Calculated properties

Crystal & System & Theory & Remark & Result \\
\hline
disordered RuO$_{2}$ layer on Ru(0001), with 3.8 OH per nm² (a model of ruthenium's native oxide) & reaction MoCl5 → MoCl4* + Cl* at a full inhibitor layer of acetic acid (bound by AcOH + OH* → C2H3O2* + H2O; 3.8 per nm²), 1.57 nm² cell & r2SCAN+rVV10 & not checked against measurements; its electronic state is in doubt; one patch of a glass that a learned potential made; other bonds change too & reaction energy to the adsorbed products, relative to the separated reactants -2.12 eV \\
amorphous SiO$_{2}$ surface bearing 1.4 free OH groups per square nanometer & etch step (*O)3Si(OH) + HCl(g) → (*O)2SiCl(OH) + *OH (HCl breaking the Si-O back bond), at the Si that starts bonded to O at 1.62, O at 1.64, O at 1.64 and O at 1.66 Å, whose 1.66 Å bond breaks, 1.45 nm² cell & HSE06-D3(BJ)//r2SCAN+rVV10 & not checked against measurements; one patch of a glass that a learned potential made; one site of one small amorphous model; other bonds change too; the surface is metastable, as it has a lower form & E$_{rxn}$ (product minus isolated reactants) -1.55 eV \\
Langmuir–Hinshelwood step RhCl3* + AlH2* → AlH2Cl* + RhCl2* on Rh(111) & - & RPBE//rev-vdW-DF2 & this method puts whole depositions too far uphill; a bond is so stretched that an adsorbate may be little more than its pieces & surface reaction energy ΔE, each adsorbate in its own cell -1.22 eV \\
Mo(110) clean surface & reaction AlMe2(OiPr) → AlMe(OiPr)* + Me* (dissociative adsorption), 1.12 nm² cell & RPBE//r2SCAN+rVV10 & not checked against measurements & energy change on going from the separated reactants to the product -1.13 eV; reaction energy ΔE, separated reactants → product, at the most favorable site found -1.33 eV \\
cleavage of adsorbed N(CH$_{3}$)$_{2}$ into adsorbed CH$_{3}$NCH$_{2}$ and one H adatom on the Si-terminated (021) face of TiSi$_{2}$ in the C49 structure (lattice constants ordered a < c < b) & - & r2SCAN+rVV10//rev-vdW-DF2 & not checked against measurements & surface reaction energy ΔE, each adsorbate in its own cell 0.28 eV \\
clean W(110) surface & reaction SiMe2(C2H4CF3)(NMe2) → SiMe2(C2H4CF3)* + NMe2* (SiMe2(C2H4CF3)(NMe2) = (dimethylamino)dimethyl(3,3,3-trifluoropropyl)silane), 1.13 nm² cell & rev-vdW-DF2//r2SCAN+rVV10 & not checked against measurements & reaction energy from the separated reactants to the adsorbed products, with the surface annealed -2.14 eV \\
the reaction SiHCl* → SiH* + Cl* on Si-terminated NiSi2(111) & - & rev-vdW-DF2 & not checked against measurements & surface reaction energy ΔE, each adsorbate in its own cell -0.26 eV \\
H* + Nb(CH$_{3}$O)$_{2}$* → CH$_{3}$OH* + Nb(CH$_{3}$O)* on Si-terminated NbSi$_{2}$(10$\bar{1}$2) & - & RPBE//rev-vdW-DF2 & this method puts whole depositions too far uphill & surface reaction energy ΔE, each adsorbate in its own cell 0.75 eV \\
dissociation of adsorbed Al(CH$_{3}$CH(CH$_{2}$)CH$_{3}$)2I into adsorbed Al(CH$_{3}$CH(CH$_{2}$)CH$_{3}$)2 and I on Al-terminated Al$_{3}$Ta(110) & - & r2SCAN+rVV10//rev-vdW-DF2 & this method puts whole depositions too far uphill & surface reaction energy ΔE, each adsorbate in its own cell 0.17 eV \\
the reaction CH3C(C)C(C)CH3* → CH3C(C)C(C)CH2* + H* on Ru(10-11) & - & RPBE//rev-vdW-DF2 & not checked against measurements & surface reaction energy ΔE, each adsorbate in its own cell 0.35 eV \\
fluorinated silicate glass (SiOF) containing 7 at.% F (Si$_{36}$F$_{8}$O$_{68}$ cell) & reaction Si-O + NH3 → Si-NH2 + H-O of one molecule with one Si-O bond, at one 1.62 Å bond picked as typical, with the attacked Si bonded to 4 O, and the leaving O to 2 Si at an angle of 142° to the bond & rev-vdW-DF2 on r2SCAN+rVV10 geometries & the same calculation in r2SCAN+rVV10 missed its lab check on reaction energies; the glass is a bond-switching model & energy change on reaction, starting from the free gas and the gas-free glass (negative when favoured) 0.83 eV \\
*SiFI3 → *SiFI2 + *I on t-MoSi2(112) (tetragonal phase, Si-terminated) & - & optB88-vdW//rev-vdW-DF2 & not checked against measurements; an adsorbate has partly split & surface reaction energy ΔE, each adsorbate in its own cell -0.41 eV \\
bare TiN(100) surface & reaction Ru(tmm)(CO)3 → Ru(tmm)(CO)2* + CO* (Ru(tmm)(CO)3 = tricarbonyl(trimethylenemethane)ruthenium) at a full inhibitor layer of benzenethiol (bound by PhSH → C6H5S* + ½ H2; 2.8 per nm²), 1.78 nm² cell & rev-vdW-DF2//r2SCAN+rVV10 & not checked against measurements; other bonds change too & reaction energy to the adsorbed products, relative to the separated reactants 0.31 eV \\
reaction C6H6* → cyclo[CCHCHCHCHCH]* + H* on Ru/Si-terminated CsCl-type RuSi(110) & - & rev-vdW-DF2 & not checked against measurements & surface reaction energy ΔE, each adsorbate in its own cell 0.36 eV \\
amorphous Si3N4 with 4.3 NH2 and 4.3 NH per nm² & reaction [C8H17O3P]H* + MoCl5 → [C8H17O3P]MoCl4* + HCl at a full inhibitor layer of octylphosphonic acid (bound by OctPO3H2 + NH2* → PC8H18O3* + NH3; 4.3 per nm²), less one molecule per cell,, 1.16 nm² cell & r2SCAN+rVV10 & not checked against measurements; a chelated product may be lower; its edge-sharing tetrahedra may be unusually reactive; one patch of a glass that a learned potential made; the reference layer relaxed to a lower form; the separated products may be too high; the slab has a lower form & reaction energy between isolated reactants and isolated products 0.67 eV \\
otherwise clean Si0.75Ge0.25(001)-2×1, strained to the lattice of Si (−1.0%) & reaction H* + H* → H2(g) (recombinative desorption) at neighbouring atoms of two dimers in one row (Ge-H and Ge-H), 2.36 nm² cell & RPBE//r2SCAN+rVV10 & not checked against measurements; one random arrangement of the alloy & E$_{rxn}$ to fully separated products 0.50 eV; ΔE$_{r}$ to the adsorbed product state, prior to desorption 0.53 eV; energy required to desorb the gaseous product -0.04 eV \\
a-InGaZnO$_{4}$ with a surface OH coverage of 6.9 per nm² & reaction O-H* + Ru(tmm)(CO)3 → O-Ru(CO)3(tmm·H)* (Ru(tmm)(CO)3 = tricarbonyl(trimethylenemethane)ruthenium), 1.16 nm² cell & r2SCAN+rVV10 & not checked against measurements; one patch of a glass that a learned potential made; the slab has a lower form & reaction energy to the adsorbed products, relative to the separated reactants -0.78 eV \\
elementary step cyclo-CH(SiI$_{3}$)CHCHCHCH* → (Cp)* + SiI$_{3}$* on the Si termination of PtSi(011) (cell axes b < a < c) & - & rev-vdW-DF2 & not checked against measurements; a pose with a barely broken bond is lower & surface reaction energy ΔE, each adsorbate in its own cell -0.18 eV \\
reaction Al(Me-amd)(CH3)* → Al(Me-amd)* + CH3* on Ni(111) & Me-amd: N,N'-dimethylacetamidinate & rev-vdW-DF2 & this method puts whole depositions too far uphill & surface reaction energy ΔE, each adsorbate in its own cell -0.01 eV \\
a-Al$_{2}$O$_{3}$ with a surface OH coverage of 7.2 per nm² & reaction O-H* + MoCl5 → O-MoCl4* + HCl at a full inhibitor layer of methanethiol (bound by MeSH + OH* → CH3S* + H2O; 4.5 per nm²), less one molecule per cell,, 1.11 nm² cell & r2SCAN+rVV10 & not checked against measurements; one patch of a glass that a learned potential made; the slab has a lower form & reaction energy between isolated reactants and isolated products -0.40 eV \\
surface reaction CH$_{3}$C(CH$_{3}$)O* + O* ⟶ CH$_{3}$C(CH$_{2}$)O* + OH* on the Cu(111) slab & - & r2SCAN+rVV10//rev-vdW-DF2 & not checked against measurements & surface reaction energy ΔE, each adsorbate in its own cell -0.54 eV \\
reaction TiF* + H* → Ti* + HF* on Al-terminated γ-TiAl(110) & - & rev-vdW-DF2 & this method puts whole depositions too far uphill & surface reaction energy ΔE, each adsorbate in its own cell 2.52 eV \\
amorphous Ta2O5 with 4.7 OH per nm² & reaction O-H* + HfCp2Cl2 → O-Hf(C5H5)2Cl* + HCl (HfCp2Cl2 = dichlorobis(cyclopentadienyl)hafnium), 1.27 nm² cell & r2SCAN+rVV10 & not checked against measurements; one patch of a glass that a learned potential made; the slab has a lower form & reaction energy to the adsorbed products, relative to the separated reactants -0.94 eV; reaction energy between isolated reactants and isolated products -0.52 eV; overall reaction energy, separated reactants to separated products (annealed surface) -0.64 eV; energy of desorption of the volatile product 0.42 eV \\
reaction Ni(Me-amd)* → Ni* + Me-amd* on Al/Ni-terminated NiAl(110) precovered with 5.3 Al(CH3) per nm² & 0.94 nm² cell, Me-amd: N,N'-dimethylacetamidinate & RPBE//rev-vdW-DF2 & this method puts whole depositions too far uphill; an adsorbed state may be short-lived & surface reaction energy ΔE, each adsorbate in its own cell -0.66 eV \\
reaction SiCH3* → CH3* + Si* on Si-terminated ZrSi2(021) (axes c < a < b) & - & RPBE//rev-vdW-DF2 & not checked against measurements & surface reaction energy ΔE, each adsorbate in its own cell 0.02 eV \\
bare Co(0001) & reaction CoCp2 → Co(C5H5)* + C5H5* (CoCp2 = bis(cyclopentadienyl)cobalt) at a full inhibitor layer of (dimethylamino)trimethylsilane (bound by SiMe3(NMe2) → SiC5H14N* + ½ H2; 2.0 per nm²), less one molecule per cell,, 1.47 nm² cell & r2SCAN+rVV10 & not checked against measurements; the inhibitors move aside, over an unknown barrier & reaction energy to the adsorbed products, relative to the separated reactants -2.22 eV \\
formation of IrCl* and HCl* from IrCl$_{2}$* and H* on the Si-terminated (011) facet of IrSi (unit cell with b < a < c) & - & optB88-vdW//rev-vdW-DF2 & this method puts whole depositions too far uphill & surface reaction energy ΔE, each adsorbate in its own cell 0.71 eV \\
otherwise H-covered Si(001)-2×1 & reaction GeH3* + H* → GeH2* + H2(g) (elimination from an adsorbed fragment; the group's H leaves with the other site's H, and its Ge atom bonds to that site) at the two atoms of one dimer (Si-GeH3 and Si-H), 2.36 nm² cell & r2SCAN+rVV10 & not checked against measurements & E$_{rxn}$ to fully separated products 1.27 eV; ΔE$_{r}$ to the adsorbed product state, prior to desorption 1.22 eV; energy required to desorb the gaseous product 0.05 eV \\
CH$_{3}$NCH$_{2}$* → CH$_{3}$NCH* + H* on the Al-terminated θ-CuAl$_{2}$(001) surface & - & rev-vdW-DF2 & not checked against measurements & surface reaction energy ΔE, each adsorbate in its own cell 0.74 eV \\
surface step Al(CH$_{3}$)$_{2}$Cl$_{2}$* + ScCl$_{2}$* → Al(CH$_{3}$)Cl$_{2}$* + Sc(CH$_{3}$)Cl$_{2}$* on the Al/Sc-terminated (111) face of Al$_{3}$Sc & - & rev-vdW-DF2 & this method puts whole depositions too far uphill & surface reaction energy ΔE, each adsorbate in its own cell -0.36 eV \\
hydrogenated amorphous silicon nitride (a-SiN:H, 20 at.% H, Si$_{44}$N$_{62}$H$_{26}$ supercell) & reaction Si-H + CH3OH → Si-OCH3 + H2 of one molecule with one Si-H bond, lowest found in a search over such bonds & rev-vdW-DF2 on r2SCAN+rVV10 geometries & the same calculation in r2SCAN+rVV10 missed its lab check on reaction energies; the glass is a bond-switching model & E$_{products}$ − E$_{reactants}$ (free molecule and empty glass as reactants, byproduct removed to the gas phase) -1.49 eV \\
CH$_{3}$C(CH)OH* → CH$_{3}$C(CH)O* + H* on Ir(111) & - & rev-vdW-DF2 & not checked against measurements & surface reaction energy ΔE, each adsorbate in its own cell -0.52 eV \\